According to hybrid DFT (HSE06), AgTe in Pbca, #61 has a theoretical smallest direct gap of 1.26 eV. In the lab, AgTe (orthorhombic, Pnma) shows a band gap of 0.73 eV.
At the DFT (r2SCAN) level, layered perovskite In2La2BaO7 shows a κ-weighted median phonon MFP (r2SCAN, BTE, 300 K) of 28.3 nm and a proportion of heat-carrying phonon scattering due to four-phonon interactions in an r2SCAN BTE calculation at 300 K of 7.4 %.
At the Boltzmann equation in r2SCAN level, HgBa2Te3 in Pnma, #62 (temperature: 300) shows an average κ_L at 300 K (BTE, r2SCAN) of 0.57 W/m-K, a lowest principal lattice thermal conductivity at 300 K from the phonon Boltzmann equation with r2SCAN force constants of 0.45 W/m-K, an anisotropy factor κ_lat(max)/κ_lat(min) at T = 300 K from the BTE with the r2SCAN meta-GGA of 1.66, a r2SCAN average phonon linewidth-to-frequency ratio at 300 K of 3.9 % and a wave-like tunneling fraction of the lattice thermal conductivity at 300 K calculated with r2SCAN of 23 %.
At the phonons alone in r2SCAN, at 300 K level, RhSc6N4 in I4/mmm, #139 shows a mean free path of conduction electrons at 300 K with the r2SCAN meta-GGA of 17.9 nm.
According to DFT (r2SCAN), Na4LiC2N7 in I4/mmm, #139 has a bulk modulus K of 49 GPa.
According to derived from AMSET without the carriers' screening of phonons (r2SCAN's bands fitted to HSE06's, with spin-orbit coupling), and from the phonons' Boltzmann equation (r2SCAN), Sc4C3 in I-43d has a figure of merit zT at 600 K and optimal hole doping, with κ_l scaled from its 300 K value of 0.24.
At the DFT (r2SCAN) level, InPb2Bi in I4/mmm shows a G of 10 GPa and a Young modulus of 27 GPa.
According to Meep, on r2SCAN, Al5CuRe8 in P4/nmm, #129 has a 365 nm extinction ratio as a wire-grid polarizer of 48.7 dB and a wire grid polarizer transmission (365 nm) of 58 %.
At the DFT (r2SCAN) level, AuGeP in R3m, #160 shows a G of 37 GPa and a Young modulus of 96 GPa.
At the r2SCAN+rVV10, from the optical spectrum level, Tm3S4 in Cmmm shows a plasma frequency ω_p of the free electrons of 3.97 eV.
At the DFT (r2SCAN) level, the (210) facet of MoW3 in Pm-3n, #223 shows a vacuum work function of 4.41 eV.
At the hybrid DFT (HSE06) level, AcAs in Fm-3m, #225 shows a theoretical smallest direct gap of 0.73 eV.
According to r2SCAN+rVV10, CuTe3 in Im-3m has a formation energy per atom of 0.13 eV/atom.
At the r2SCAN+rVV10 level, RbLiNb2Se4 in P-3m1 shows a net magnetization of 0.00 μB per atom.
At the Boltzmann equation in r2SCAN+rVV10 level, Cd4SbPI2 in Pc, #7 (temperature: 300) shows an average phonon linewidth-to-frequency ratio at 300 K from the Boltzmann transport equation with r2SCAN of 8.50 %.
According to phonons alone in r2SCAN, at 300 K, HfScN2 in I4_1/amd, #141 has a mean free path of conduction electrons at 300 K with the r2SCAN meta-GGA of 9.7 nm.
According to DFT (r2SCAN), SnCs5P3 in P2_1/c, #14 has a κ_L along the highest-κ direction at 300 K (r2SCAN, BTE) of 0.29 W/m-K.
At the Meep, on r2SCAN level, InNbO3 in Fd-3m shows a 248 nm extinction ratio as a wire-grid polarizer of 28.7 dB and a wire grid polarizer transmission (248 nm) of 45 %.
According to PBEsol with the coupling to phonons, SnBiSe3 in P2_1/m, #11 has a Sommerfeld constant γ of 6.82 mJ/(mol K²).
At the Boltzmann equation in PET-MAD, on a structure that the potential relaxed and DFT didn't level, WSrO4 in I4_1/amd, #141 (temperature: 300) shows an orientationally averaged κ_ph at T = 300 K from the BTE with MLIP force constants of 2.48 W/m-K, a lattice thermal conductivity along the most conductive direction at 300 K from the Boltzmann transport equation with a machine-learned potential of 3.15 W/m-K, a smallest eigenvalue of κ_lat (ML potential, phonon BTE, T = 300 K) of 2.14 W/m-K, a max-to-min anisotropy ratio of the phonon thermal conductivity at 300 K from BTE calculations with a machine-learned force field of 1.47, a mean lattice contribution to the thermal conductivity at 300 K with all elements monoisotopic (Boltzmann equation, machine-learnt potential) of 2.48 W/m-K and an average phonon linewidth-to-frequency ratio at 300 K from the Boltzmann transport equation with a machine-learned interatomic potential of 5.08 %. Experimentally, WSrO4 (I41/a) has a thermal conductivity of 3 W/(m K) (single crystal, 298 K).
According to DFT (r2SCAN), the (321) facet of Th3As4 in I-43d, #220 has an E_surf of 1.16 J m⁻².
At the r2SCAN+U level, PtNiHgO4 in P4_122, #91 shows a formation energy per atom of -0.83 eV/atom.
At the Boltzmann transport in two models of scattering (r2SCAN's bands fitted to HSE06's, with spin-orbit coupling) level, HfTeSe in P2/m, #10 (temperature: 300, bands: hse06, doping: 20) shows a two-signed S(300 K) of 110 μV/K.
According to r2SCAN+rVV10, Sn5Te7 in C2/m, #12 has a bulk modulus K of 31 GPa.